Computed values

Calculations on a Ta3N5(110) (Cmcm)/InGa3N4(010) (Cm) [wurtzite (11-20)] stack with r2SCAN+rVV10 with HSE06 band edges yield a valence band offset E_v(Ta3N5) − E_v(InGa3N4) of -0.24 eV and a conduction band offset E_c(Ta3N5) − E_c(InGa3N4) of -0.19 eV.

Calculations on F-43m AlAs(110) on P-3m1 SrZn2As2(10-11) with r2SCAN+rVV10 with HSE06 band edges yield a valence band offset E_v(AlAs) − E_v(SrZn2As2) of -0.75 eV and a conduction band offset E_c(AlAs) − E_c(SrZn2As2) of 0.14 eV.

With r2SCAN+rVV10 with HSE06 band edges, we obtain for an InGaAs2(112) (P-4m2) [zincblende (110)]/InGaP2(112) (P-4m2) [zincblende (110)] stack, coincidence cell 2 (remark: not checked against measurements) a valence band offset E_v(InGaAs2) − E_v(InGaP2) of 0.51 eV and a conduction band offset E_c(InGaAs2) − E_c(InGaP2) of -0.71 eV.

With r2SCAN+rVV10 with HSE06 band edges, we obtain for a GeTe(11-20) (R3m)/HfSiO4(100) (I41/amd) stack a valence band offset E_v(GeTe) − E_v(HfSiO4) of 4.56 eV and a conduction band offset E_c(GeTe) − E_c(HfSiO4) of -2.03 eV.

With r2SCAN+rVV10 with dielectric-dependent hybrid r2SCAN band edges, we obtain for a CdSe(110) (F-43m)/AlInAs2(100) (P-4m2) [zincblende (110)] stack, coincidence cell 3 (remark: this method missed its lab check) a valence band offset E_v(CdSe) − E_v(AlInAs2) of -0.89 eV and a conduction band offset E_c(CdSe) − E_c(AlInAs2) of -0.73 eV.

With r2SCAN+rVV10 with HSE06 band edges, we obtain for a CdSe(110) (F-43m)/PtO2(010) (Pnnm) stack a valence band offset E_v(CdSe) − E_v(PtO2) of 0.32 eV and a conduction band offset E_c(CdSe) − E_c(PtO2) of -0.41 eV.

Calculations on an YOF(0001) (R-3m)/Nb2O5(001) (C2/c) stack with r2SCAN+rVV10 with HSE06 band edges yield a valence band offset E_v(YOF) − E_v(Nb2O5) of 0.24 eV and a conduction band offset E_c(YOF) − E_c(Nb2O5) of 2.79 eV.

With r2SCAN+rVV10 with HSE06 band edges, we obtain for a CeO2(110) (Fm-3m)/KH(110) (Fm-3m) stack a valence band offset E_v(CeO2) − E_v(KH) of -1.36 eV and a conduction band offset E_c(CeO2) − E_c(KH) of -2.39 eV.